Calculated properties

ScCN2F (Cmcm) by LDA => formation energy from the elements -1.7 eV per atom
SrLaAgSSe2 (Cmcm) by PBEsol+D3(BJ) (remark: doubtful: it includes the strain energy of another functional's geometry) => formation energy from the elements -1.6 eV per atom
ZnAu3 (Pm-3m) by r2SCAN => formation energy from the elements -0.1 eV per atom
B2PSb (P-4m2) by HSE06 => formation energy from the elements 0.1 eV per atom
Ni2SnIn (P4/mmm) by SevenNet-l3i5 (machine-learned potential) => formation energy from the elements -0.1 eV per atom
Mg2PbSnSe4 (P2/m) by r2SCAN => formation energy from the elements -0.9 eV per atom
ScRhPtSn (I-4m2) by r2SCAN => formation energy from the elements -0.9 eV per atom
TaNbGaB (Cm) by r2SCAN+D3(BJ) => formation energy from the elements -0.5 eV per atom
In2Ga3BSb6 (Pmm2) by r2SCAN+SOC => formation energy from the elements 0.0 eV per atom
MgCdZn5S7 (R3m) by r2SCAN+D3(BJ) => formation energy from the elements -1.1 eV per atom
Zn3CdS2Se2 (Cm) by optB86b-vdW (remark: doubtful: it includes the strain energy of another functional's geometry) => formation energy from the elements -0.7 eV per atom
Cd3Zn5O8 (P3m1) by r2SCAN => formation energy from the elements -1.4 eV per atom